DFT results

crystal & space group & system & theory & remark & CBM effective mass [mₑ] \\
\hline
monoclinic Ta$_3$VO$_{10}$ & Pm, no. 6 & at 9 GPa & LDA & doubtful & 1.29 \\
orthorhombic InAlN$_2$ & Pmn2$_1$, no. 31 & +3% biaxial strain parallel to (001) & PBE & - & 0.15 \\